Simulation summary

## YNiSi (Pnma)
DFT-r2SCAN results
root-mean-square displacement of Y along one axis at 298 K: 0.073 Å
root-mean-square displacement of Ni along one axis at 298 K: 0.087 Å
root-mean-square displacement of Si along one axis at 298 K: 0.077 Å

## dissakisite CaLaMgAl<sub>2</sub>Si<sub>3</sub>O<sub>12</sub>(OH), absolute temperature 600 K
DFT-r2SCAN results
a-axis phonon thermal conductivity κ<sub>ph</sub>: 2.1 W/(m K)
lattice thermal conductivity along the b axis: 2.7 W/(m K)
c-axis lattice thermal conductivity: 2.0 W/(m K)